Within rev-vdW-DF2, ruthenocene (RuCp2) on the adsorbate-free Re(0001) surface (coverage 0.95 per nm², reacted: split into RuC10H8 (on Re) and 2 × H (on Re), 2 C-H bonds opened) (remark: the same calculation in r2SCAN+rVV10 missed its lab check; other products may be lower) is found to have a reactive chemisorption energy, gas-phase reference (negative = exothermic) of -2.33 eV.
solid Cd(C6H12N2)(Me)2 (C6H12N2 has SMILES C1CN2CCN1CC2) (molecular solid, orthorhombic Pnma, 4 formula units per unit cell) was studied in r2SCAN+rVV10//rev-vdW-DF2 (remark: the same calculation in rev-vdW-DF2 missed its lab check on differences between like compounds; melting and decomposition are ignored; a very soft mode may overstate the entropy and pressure), where its log10(p_vap/Pa) at 25 °C equals -4.8, its log10(p_vap/Pa) at 75 °C equals -1.9, its log10(p_vap/Pa) at 125 °C equals 0.3, its log10(p_vap/Pa) at 175 °C equals 2.0 and its sublimation temperature at 1 Torr vapor pressure equals 452 K.
An H atom (neighbours Ga at 1.54 Å (which has 3 O); nearest O at 2.27 and 2.75 Å) at an O vacancy holding one H (charge 0; as H on metal; the missing O was bonded to 2 In and 1 Ga; nearest metals In at 2.0 Å, Ga at 2.2 Å, Ga at 2.9 Å, In at 3.3 Å and In at 3.6 Å) in indium gallium oxide (amorphous, 3 In per 1 Ga) was studied in HSE06 on r2SCAN geometries (remark: not checked against measurements; a learned potential made the glass; it may ionize in a larger cell; this form is never the stable one in HSE06), where its Fermi contact term of the ¹H hyperfine interaction equals 30.3 MHz, its weakest principal hyperfine coupling to the hydrogen-1 nucleus equals 26.0 MHz, its middle eigenvalue of the ¹H hyperfine matrix (ordered by magnitude) equals 27.2 MHz and its ¹H HFCC (largest-magnitude principal component) equals 37.6 MHz.
Within PW6B95-D3(BJ)//ωB97X-D3(BJ), the reactant complex of the gas-phase protolysis ZrCl4 + PH3 → Zr(PH2)Cl3 + HCl (singlet) (remark: not checked against measurements) is found to have a H_rel (298 K, separated reactants as zero) of -39.2 kJ/mol.
Within r2SCAN on r2SCAN+rVV10 geometries, a surface O atom (bonded to Ga, and to Sn of the adsorbate; 0.7 Å above the adsorbate-free surface's top heavy atom) beside the adsorbed product of the step O-H* + O-Sn(NMe2)3* → (O)2Sn(NMe2)2* + HNMe2 (earlier: Sn(NMe2)4 binds at O-H and loses NMe2 as HNMe2) on a-InGaZnO4 (6.9 OH/nm²) (at a coverage of 0.86/nm²) (remark: one small patch, and a learned potential made the glass; the surface is metastable, as it has a lower form; the product may have lower forms) is found to have a Q_Bader of O (ground state) of -1.21 e and a Bader charge on O in the core-hole state, including the charge of the hole of -0.74 e.
A pair made of tungsten on the hafnium site and lanthanum on the zirconium site (W_Hf–La_Zr) in HZO in Pc (polar orthorhombic phase, Hf and Zr in alternate (001) planes, charge -2, spin 3/2, about C1 symmetry, nucleus: W with 6 O at 2.05 to 2.21 Å, part of the defect and with the most spin) was studied in HSE06 (remark: transition-metal guests' couplings missed their lab check; much of the isotropic part may be the PAW potential's error; the PAW potential made test molecules' isotropic parts too large; the orbital term is left out, and may be large; the isotropic part lacks core polarization; in a test radical the isotropic part was over 25% off the all-electron value), where its ¹⁸³W hyperfine tensor principal value of smallest magnitude equals -113 MHz, its ¹⁸³W hyperfine tensor principal value of intermediate magnitude equals -117 MHz and its ¹⁸³W hyperfine coupling A_zz (principal component with the largest absolute value) equals -124 MHz.
Within HSE06, a pair made of magnesium on the silicon site and beryllium on the silicon site (Mg_Si–Be_Si) in 4H-silicon carbide (4H polytype, charge -1, spin 1/2, on the hexagonal site of Si and the hexagonal site of Si, about C1 symmetry, nucleus: C with 3 Si at 1.83 to 1.85 Å and 1 Mg at 2.12 Å, 3.38 Å from the atom with the most spin) (remark: may be spin-contaminated) is found to have a smallest-magnitude principal component of the carbon-13 HFC tensor of 7.49 MHz, an intermediate-magnitude principal value of the ¹³C hyperfine tensor of 8.67 MHz, an A(¹³C) principal value (largest in magnitude) of 50.0 MHz and a part of the ¹³C hyperfine constant a_iso due to core-electron spin polarization of -16.4 MHz.
Within RPBE//rev-vdW-DF2, conversion of the ring species cyclo[CH2CH2CH2CH2CH2CH2]* to cyclo[CH2CH2CH2CH2CH2CH]* with release of H* onto Rh(100) is found to have an apparent activation energy relative to the gas-phase reactant of 1.03 eV.
An O atom (bonded to 3 Hf at 2.08 to 2.10 Å; 5.4 Å into the amorphous HfO2 from the interface) in a stack of amorphous HfO2 on amorphous InGaZn4O7 was studied in HSE06 ΔSCF (remark: atoms' shifts narrowly missed their lab check; one small model of the interface), where its ΔBE(O 1s) vs. the amorphous HfO2 interior mean equals 0.09 eV.
Within RPBE//rev-vdW-DF2, the reaction Ru(CH3)Cp(CO)2* → Ru(CH2)Cp(CO)2* + H* on Ru(0001) precovered with 10.1 H per nm² (slab cell with a surface area of 1.59 nm²) (remark: the search may have missed a lower arrangement of the layer) is found to have an activation energy (E_a) relative to the adsorbed reactant state of 0.62 eV, an apparent activation energy relative to the gas-phase reactant of 0.57 eV and a coverage-induced shift of the transition-state energy from its clean-surface value, both relative to the gas phase of 0.59 eV.
Within PBE0-D3(BJ)//ωB97X-D3(BJ), the gas-phase dissociative electron attachment e⁻ + Ti(C5Me5)H3 → TiH3⁻ + C5Me5 (remark: not checked against measurements) is found to have a thermodynamic threshold energy at 0 K of 2.65 eV.
the reaction of RhCl3 with CH3CH2OH to form Rh(CH3CH2O)Cl2 and HCl in the gas phase was studied in ωB97X-D3(BJ), where its r_Rh–O (new bond in product 1) equals 1.79 Å, its Mayer bond order of the new Rh-O bond in the first product equals 1.04, its q_Hirshfeld(Rh) in product 1 equals 0.47 e, its r_H–Cl (new bond in product 2) equals 1.28 Å and its H–Cl Mayer bond order in the second product (new bond) equals 0.99.